Formula & Space group & Case & experiment & Theory & Net moment [μB/atom] \\
\hline
Heusler TiCo$_2$Sn & Fm-3m & +2% [110] uniaxial strain, lateral dimensions fixed & unstrained TiCo2Sn (L2_1 Heusler, Fm-3m): saturation moment per atom = 0.5 μB & PBEsol & 0.50 \\
hafnium molybdenum selenide HfMoSe₄ & P4̄m2 & - & - & TPSS & 0.33 \\
orthorhombic FeSe & Cmme & +0.75% (001) biaxial strain & - & HSE06 & 0.00 \\
rhombohedral FeB$_2$N$_3$ & R32 & -2.4% (0001) biaxial strain & - & r2SCAN & 0.17 \\
tetragonal CeBiSe$_2$Cl$_2$ & P4mm & - & - & TPSS & 0.15 \\
rhombohedral GdInN$_2$ & R-3m & - & - & r2SCAN & 1.75 \\
rhombohedral CoNi$_2$TeO$_6$ & R3 & sheared by +4.5% between the [11-20] and [0001] axes & - & PBE & 0.30 \\
hexagonal AgRu & P-6m2 & - & - & AM05 & 0.00 \\
La3Re2O10 & C2/m & -1.5% biaxial strain in the (001) plane & - & PBE & 0.05 \\
rhombohedral Mg$_4$Pt$_4$NiSn$_6$ & R3m & - & - & PBE & 0.00 \\
rhombohedral Fe$_3$AlO$_6$ & R3 & -1.6% axial strain in the [0001] direction & - & PBE & 0.50 \\
Ca2Ti2MnO8 & C2/m & +2% biaxial strain in the (001) plane, other dimensions held & - & PBEsol & 0.23 \\